DFT results

compound & space group & case & functional & remark & energy relative to its best terrace site [eV] \\
\hline
Ru & P63/mmc & adsorbed atomic C on the (0001) surface, unreconstructed, with the B step (close-packed, with a triangular microfacet), on the vicinal (01-19) surface with terraces 10.5 Å wide on average, between A and B steps in turn, one C per 8.1 Å of step, with C at the step, bonded to 1 Ru of the step's edge, 1 Ru of the terrace and 2 Ru of the step's foot & PBEsol & not checked against measurements & 0.18 \\
Cu & Fm-3m & adsorbed atomic Se on the (111) surface, unreconstructed, with the B step (close-packed, with a triangular microfacet), on the vicinal (332) surface with terraces 11.7 Å wide, one Se per 7.6 Å of step, with Se at the step, bonded to 2 Cu of the step's edge, 1 Cu of the step's foot and 2 Cu of the terrace & RPBE on rescaled PBEsol geometries & not checked against measurements & -0.22 \\
Pt & Fm-3m & adsorbed atomic S on the (111) surface, unreconstructed, with the A step (close-packed, with a square microfacet), on the vicinal (557) surface with terraces 13.6 Å wide, one S per 8.3 Å of step, with S at the step, in an fcc hollow, bonded to 1 Pt of the step's edge and 2 Pt of the terrace & RPBE on rescaled PBEsol geometries & not checked against measurements & -0.04 \\